DFT results

* gas-phase dissociative ionization e⁻ + ScCl2(SMe) → ScCl2 + SMe⁺ + 2 e⁻: CCSD(T)//ωB97X-D3(BJ) (remark: not checked against measurements) thermochemical threshold at 0 K 13.24 eV